Computed values

(101) face of α-cristobalite (SiO₂) bearing 4.9 single silanols (≡Si–OH) per square nanometre, reaction O-InMe2* + glycol → O-InMe(OCH2CH2OH)* + CH4 (co-reactant's ligand exchange; following O-H* + InMe3 → O-InMe2* + CH4; the grafted In is bonded to one O and one OH of the surface), simulation box cross-sectional area: 1.63 nm2 | RPBE//r2SCAN+rVV10 (remark: r2SCAN+rVV10 missed its lab check on barriers) | activation barrier (from the adsorbed state): 1.36 eV | transition-state energy (relative to the separated reactants): 0.82 eV | reverse barrier (from the adsorbed products): 1.37 eV
(111)-oriented germanium in which every top surface atom carries one H atom, etch step (*Ge)GeH2Cl + HF(g) → *GeH + GeH2ClF(g) (HF breaking the last Ge-Ge back bond), simulation box with 1.25 nm² in-plane area | HSE06-D3(BJ)//r2SCAN+rVV10 (remark: r2SCAN+rVV10 missed its lab check on barriers) | activation barrier (from the adsorbed state): 2.07 eV | transition-state energy (relative to the separated reactants): 1.79 eV | reverse barrier (from the adsorbed products): 1.71 eV
GaAs(110) (clean surface), etch step *Ga + *AsH2 + HF(g) → *Ga-F + AsH3(g) (HF turning AsH2 into AsH3; once the site has reacted with 2 HF), simulation box with 1.35 nm² in-plane area | RPBE//r2SCAN+rVV10 (remark: not checked against measurements) | activation barrier (from the adsorbed state): 0.15 eV | transition-state energy (relative to the separated reactants): 0.26 eV | reverse barrier (from the adsorbed products): 0.35 eV
OH/NH-terminated β-Si₃N₄(0001) (6.0 OH/nm², 6.0 NH/nm²), etch step (*N)SiF3 + HF(g) + H2O(g) → *NH + H2O(g) + SiF4(g) (HF breaking the last Si-N back bond, with H2O as the proton's relay; once the site has reacted with 2 HF), simulation box with 1.50 nm² in-plane area | HSE06-D3(BJ)//r2SCAN+rVV10 (remark: r2SCAN+rVV10 missed its lab check on barriers; the adsorbed state has already changed a bond; the reference surface relaxed to a lower form; the surface is metastable, as it has a lower form) | activation barrier (from the adsorbed state): 1.53 eV